First-principles data

compound; symmetry; case; theory; remark; result
outward migration of N at the Si-terminated (021) surface of C49-TiSi₂; -; axes a < c < b, 1.2 N atoms/nm², from its most stable site 2.37 to 4.73 Å deep to that up to 2.37 Å deep; r²SCAN+rVV10 + harmonic transition-state theory on rescaled rev-vdW-DF2 geometries and vibrations; "not checked against measurements; the real surface would probably be partly covered by its own adatoms"; "log10 k (k in s⁻¹) at 200 °C 1.1; log10 k (k in s⁻¹) at 300 °C 3.2; log10 k (k in s⁻¹) at 400 °C 4.6"
H–Ge(100)(2×1) with one Ge–H bond per dimer atom; -; "band of the rock of CH3 bonded to N (mixed with the N-C stretch of CH2 bonded to C and N; the higher in wavenumber of 2 such; 2 modes per cell) at the reacting site after the step Ge-H* + Hf(NEtMe)4 → Ge-Hf(NEtMe)3* + HNEtMe, cell area 1.3 nm²"; rev-vdW-DF2; "not checked against measurements; the product may have lower forms"; IR intensity per cell from the dynamic dipole normal to the surface 7.8 km/mol
zinc-blende SiGe; F4̄3m; complex formed by a B substitutional on Si and a Si vacancy, an ordered alloy, charge 0, Cs symmetry, local vibrational mode: the highest of 3; r2SCAN; "the cell may be too small; may depend on the cell's size and k-points"; "wave number within the harmonic approximation 568 cm-1; harmonic vibrational frequency with the defect's ¹¹B replaced by ¹⁰B 594 cm-1"
S absorbed interstitially just under the (111) surface of Mo; -; 1.9 × 10¹⁴ S atoms/cm², most stable position in the 2.15–4.3 Å depth range; rev-vdW-DF2; metastable, as a structure with a displaced host atom lies over 1 eV lower; "maximal displacement magnitude among host atoms 0.82 angstrom; host strain energy E_strain 3.71 eV"
shorted capacitor of wurtzite AlN (0001) on Pt(111) and under Ti-ended TiN(111); -; 8 cation planes thick, fcc Pt and rock-salt TiN strained to fit the film, abrupt single-domain model, polarized away from the top interface; HSE06 band edges on the r²SCAN+rVV10 line-up; this method missed its lab check; "Schottky barrier for electrons ΦBn (P away from the contact) 2.24 eV; electron injection barrier at the electrode to which the polarization points 3.60 eV; hole barrier Φh at the interface with negative bound polarization charge 3.47 eV; hole Schottky barrier height with polarization pointing toward the interface 2.11 eV"
pristine platinum (111) substrate; -; "surface Pt atom (bonded to H and 9 Pt, and to Si of the adsorbate; 0.1 Å above the adsorbate-free surface's top heavy atom; one of 3 alike) beside reacted Si2H6 (split into 2 × SiH (on Pt) and 4 × H (on Pt)), adsorbed at a surface density of 0.94 × 10¹⁴ per cm²"; r²SCAN ΔSCF on r²SCAN+rVV10 geometries; "its lab check passed, but had no case like this; other products may be lower"; "BE(Pt 4f7/2) relative to the Fermi edge with single-line experimental calibration 71.70 eV; Pt 4f7/2 core-level shift with respect to the substrate line 0.64 eV; initial-state contribution to the Pt 4f7/2 core-level shift relative to the substrate peak 0.16 eV; final-state term of ΔEB(Pt 4f7/2) relative to the substrate peak 0.48 eV"
zinc-blende GaAs; F4̄3m; Ta substitutional on Ga, global-minimum configuration found for each charge state; DD-r²SCAN; -; principal value of the isotropic elastic dipole tensor, P, for q = 0 (positive = expansive) 3.8 eV
Nb3Al; Pm-3n; free-standing 0.46 nm thick (100) film, 3 atomic layers, both faces Al/Nb-terminated, 300 K, current along the more conductive in-plane <100> axis; RPBE on rescaled r²SCAN geometries; "not checked against measurements; functionals differ widely on its moments"; "conductance per unit width in the ballistic limit (Fermi energy shifted by -0.2 eV) 2.87 G₀/nm; conductance per unit width in the ballistic limit (Fermi energy shifted by -0.1 eV) 3.79 G₀/nm; conductance per unit width in the ballistic limit (Fermi energy shifted by +0.1 eV) 4.36 G₀/nm; conductance per unit width in the ballistic limit (Fermi energy shifted by +0.2 eV) 3.96 G₀/nm"
H/Si(110) (H-capped everywhere but the reacting site); -; band of the bend of SiH bonded to Ge and two Si (4 modes per cell) at the reacting site after the step Si2H6(g) → Si2H5* + H* (at two bonded surface atoms (bare Si and bare Ge)), cell area 1.3 nm²; PBEsol; the product may have lower forms; mean harmonic wavenumber weighted by IR intensity 590 cm-1
N substituting for O near the interface of Al₂O₃ on GaN(0001); -; Al₂O₃/GaN interface #2 (N-polar, (0001̄)), 1.8 Å on the amorphous Al₂O₃ side, bonded to 3 Al; TASK; "one site in one model; shallow levels aren't counted; the defect moves or rebonds away from this site"; "lowest-energy charge state with the Fermi level at the GaN valence band edge 0.00 e; thermodynamically stable charge state at EF = E_CBM in GaN -1 e"
baddeleyite-type HfO₂; -; complex formed by a Sn substitutional on Hf and an interstitial Li atom, global-minimum configuration found for each charge state; r2SCAN; not checked against measurements; "algebraically smallest eigenvalue of Pij, the elastic dipole tensor, in the -1 charge state with EF at the valence-band edge (positive if the crystal expands) 19.7 eV; intermediate principal double-force moment of the defect (elastic dipole, positive = expansive), charge -1, Fermi level at the top of the valence band 22.7 eV; highest principal component of the elastic dipole tensor, P_max (charge state -1, Fermi level at the valence band maximum, positive for expansion of the host) 24.1 eV"
single interstitial Al atom in a-As₂Se₃; -; +1 charge state, average over supercells; r2SCAN; a learned potential made the glass; "atoms-in-molecules charge of Al at the migration TS 2.17 e; total spin magnetic moment at the top of the migration barrier 0.0 μ_B; shortest interatomic distance to Al at the migration transition state 2.38 angstrom; strain energy of the amorphous host at the migration saddle point 3.48 eV"